Calculated properties

Within GGA-PBEsol, the (101̄0) facet of CoIn [P6/mmm] (10.4 Å thick film) is found to have a magnetic moment of 0.49 μB/atom.